DFT results

We ran r²SCAN+rVV10 on a neutral Ni vacancy in Sr2NiCu (R3m) (28-atom cell) and found that its density of states within about 0.4 eV of the Fermi level is 0.660 states/eV per atom. When an In_Ga⁰ center in GaIn₂N₃ (P31m, #157) (supercell size: 36 atoms, reference: pure elements) is calculated with PBEsol, the formation energy is 1.10 eV. We ran HSE06 on Ca₂Sb₂O₂Se₃ (C2/m, #12) and found that its median energy of the optical transitions is 3.056 eV. We ran rev-vdW-DF2 on a 2D sheet of GeSSe (P2₁/c, #14) (2 ML) and found that its calculated band gap is 1.66 eV. We ran r²SCAN on a Si_Ge center in Ni₇Ge (Fm-3m, #225) (1-in-4 replacement) (remark: doubtful: two programs disagree under PBEsol) and found that its net spin moment of the cell is 14.26 μB. When ordered La₂Br₂.₅Cl₀.₅(010) surface (C2/m, #12) (8.0 Å thick film) is calculated with HSE06, the calculated band gap is 0.00 eV. When Ga₅HfMg₂(100) surface (I4/mmm, #139) (10.0 Å thick film) is calculated with HISS, the calculated band gap is 0.00 eV. We ran rVV10 on a neutral Ge-on-S antisite (4-fold site) in GeS (Amm2) (24-atom cell) and found that its density of states within about 0.4 eV of the Fermi level is 0.226 states/eV per atom.